Computed values

* RhCo3Sb12 (R-3), Bi substituting for Sb (next to 1 Co, 1 Rh and 2 Sb), 1 in 24: MACE-MPA-0 (machine-learned potential) substitution energy 0.46 eV
* Sr4Cu3Ga (Pmm2, #25), copper-site platinum (site 2 of 3), 1 in 12: MS-PBEl (remark: doubtful: it includes the strain energy of another functional's geometry) substitution energy -1.80 eV
* fergusonite LaNbO4 (C2/c), Se substituting for Nb, 1 in 4: r2SCAN+rVV10 substitution energy 8.78 eV
* TiSTe (P2/m, #10), tellurium-site selenium, 1 in 8: rVV10 substitution energy -0.61 eV